Simulation summary

CuRu₄Ti₅ [No. 83], neutral interstitial N, 30-atom cell, μ_i = μ_i(pure element) by hybrid DFT (HSE06) (remark: doubtful: it includes the strain energy of another functional's geometry) → formation energy -1.21 eV
AgAu₄La₂Ge₃ [No. 115], neutral Ge on the Au site (site 2 of 3), 30-atom cell, μ_i = μ_i(pure element) by r²SCAN+rVV10+SOC (remark: doubtful: it includes the strain energy of another functional's geometry) → formation energy 0.85 eV
Pb4SSe2Te [R3m], neutral Se-on-Te antisite, 32-atom cell, from the pure elements by r²SCAN+SOC (remark: doubtful: it includes the strain energy of another functional's geometry) → formation energy -0.33 eV
AuPt [No. 129], neutral interstitial N, 36-atom simulation cell, Pt-rich chemical potentials by DFT (r2SCAN) (remark: doubtful) → formation energy 2.98 eV
Ti₂HfC₂N [No. 107], neutral interstitial H, 30-atom cell, μ_i = μ_i(pure element) by SevenNet-l3i5 (machine-learned potential) → formation energy 0.99 eV
La2YLu3O9 [P3m1], neutral Lu-on-La antisite (site 2 of 2), 60-atom cell, from the pure elements by hybrid DFT (HSE06) (remark: doubtful: it includes the strain energy of another functional's geometry) → formation energy -0.82 eV
Al₃Ga₃ScN₇ [No. 8], neutral Al vacancy (site 3 of 3), 42-atom cell, μ_i = μ_i(pure element) by hybrid DFT (HSE06) (remark: doubtful: it includes the strain energy of another functional's geometry) → formation energy 9.59 eV
ZnHgSeTe [No. 156], neutral Zn vacancy (next to 3 Se and 1 Te), 32-atom cell, μ_i = μ_i(pure element) by r²SCAN+SOC → formation energy 2.20 eV
HgCr2Se4 [Fd-3m], neutral Se vacancy, 28-atom cell, from the pure elements by DFT (PBEsol) → formation energy 1.83 eV
Sn₂GeS₃Se₃ [No. 156], neutral native Sn interstitial, 36-atom cell, μ_i = μ_i(pure element) by HSE06+D3(BJ) (remark: doubtful: it includes the strain energy of another functional's geometry) → formation energy -0.23 eV
Sc4IrPt2Zn [R-3m], neutral Sc-on-Pt antisite, 32-atom cell, from the pure elements by DFT (PBEsol) → formation energy 3.10 eV
InAgMg₁₄ [No. 123], neutral Mg vacancy (site 3 of 5), 32-atom cell, μ_i = μ_i(pure element) by r²SCAN+rVV10 (remark: doubtful: it includes the strain energy of another functional's geometry) → formation energy 0.78 eV
Al₃Ru₄B₂ [No. 123], neutral Al on the B site, 36-atom cell, μ_i = μ_i(pure element) by DFT (PBEsol) → formation energy 1.73 eV
MnTe₂ [No. 63], neutral Mn on the Te site, 24-atom simulation cell, Te-rich chemical potentials by DFT (LDA) (remark: doubtful: it includes the strain energy of another functional's geometry) → formation energy 1.46 eV
Hf5S2Se6Te2 [P3m1], neutral Se vacancy (site 1 of 6), 45-atom cell, from the pure elements by HSE06+D3(BJ) (remark: doubtful: it includes the strain energy of another functional's geometry) → formation energy 4.59 eV
AlGaSSe₂ [No. 9], neutral Al on the Ga site, 30-atom cell, μ_i = μ_i(pure element) by hybrid DFT (HSE06) → formation energy -0.81 eV
Ga₉Zr₂Y [No. 123], neutral Ga vacancy (site 3 of 4), 24-atom cell, μ_i = μ_i(pure element) by BEEF-vdW (remark: doubtful: it includes the strain energy of another functional's geometry) → formation energy 0.64 eV
Cu₃Au₁₂Mn [No. 123], neutral Cu on the Au site (site 1 of 5), 32-atom cell, μ_i = μ_i(pure element) by DFT (r2SCAN) → formation energy 0.21 eV
Fe₂TiBa₃O₉ [No. 164], neutral interstitial Li, 30-atom cell, μ_i = μ_i(pure element) by rSCAN (remark: doubtful: it includes the strain energy of another functional's geometry) → formation energy -1.21 eV
MnSr₃N₃ [No. 63], neutral native N interstitial, 28-atom cell, μ_i = μ_i(pure element) by DFT (PBEsol) → formation energy 0.11 eV
Co₃IrRu₃Ta [No. 115], neutral Ta on the Co site (next to 2 Co, 2 Ir, 6 Ru and 2 Ta), 32-atom cell, μ_i = μ_i(pure element) by DFT (LDA) (remark: doubtful: it includes the strain energy of another functional's geometry) → formation energy -0.61 eV
Al2S3 [I41md], neutral S vacancy (2-fold site), 40-atom cell, S-rich by hybrid DFT (HSE06) → formation energy 3.36 eV
Al₅Ni₂RhRu₂ [No. 99], neutral Ru vacancy (14-fold site), 40-atom cell, μ_i = μ_i(pure element) by DFT (LDA) (remark: doubtful: it includes the strain energy of another functional's geometry) → formation energy 1.48 eV
Pb5Sn3Te8 [Cmmm], neutral Te vacancy (site 1 of 5), 32-atom cell, from the pure elements by PET-OMAD-S (machine-learned potential) → formation energy 1.89 eV
Ni3CuAl4 [Im-3m], neutral Cu vacancy, 32-atom cell, from the pure elements by DFT (PBEsol) → formation energy 0.41 eV
SrPtIn4 [P21/m], neutral Pt vacancy, 24-atom cell, from the pure elements by hybrid DFT (HSE06) (remark: doubtful: it includes the strain energy of another functional's geometry) → formation energy 2.34 eV
MgH6Cu3O6Cl2 [P-3m1], neutral Cl interstitial, 36-atom cell, from the pure elements by DFT (PBEsol) → formation energy 0.34 eV
SnSi₅C₃Ge₃ [No. 25], neutral Sn on the Si site (site 4 of 5), 48-atom cell, μ_i = μ_i(pure element) by DFT (LDA) (remark: doubtful: it includes the strain energy of another functional's geometry) → formation energy 0.46 eV
PdK₂O₂ [No. 36], neutral interstitial Li, 30-atom cell, μ_i = μ_i(pure element) by MS-B86bl (remark: doubtful: it includes the strain energy of another functional's geometry) → formation energy 1.68 eV
Zn₃Be₂S₃Se₂ [No. 160], neutral S vacancy (next to 3 Be and 1 Zn), 40-atom cell, μ_i = μ_i(pure element) by DFT (r2SCAN) → formation energy 4.75 eV
Cu₇Ag [No. 10], neutral Ag vacancy, 32-atom simulation cell, Cu-rich chemical potentials by r²SCAN+D4 → formation energy 1.09 eV
CaYAgAl [F-43m], neutral Al-on-Ag antisite, 32-atom cell, from the pure elements by r²SCAN+SOC (remark: doubtful: it includes the strain energy of another functional's geometry) → formation energy -0.16 eV